Calculated properties

Crystal, Symmetry, System, Method, Remark, Result
RhSi, P213, "added Si atom, having taken the site of one Rh, which it pushed off", PBEsol + defect scattering theory, "not checked against measurements; only the initial slope, as a whole at.% may add far less; may not be converged with the cell's size; a host atom left its site as it relaxed", Δρ0/c in the dilute limit 664 μΩ cm per at.%
CoSi2, Fm-3m, "O_{i} defect, forcing a single Co atom off its regular site", RPBE + defect scattering theory, "not checked against measurements; less reliable, as a host atom has left its site; another form may be the real one; another form has nearly the same energy", Δρ0/c in the dilute limit 26.1 μΩ cm per at.%
TaSi2, P6222, H_{i}–Vac_{Ta}, PBEsol + defect scattering theory, not checked against measurements, "average residual resistivity per at.% over crystal directions, dilute limit 64.6 μΩ cm per at.%"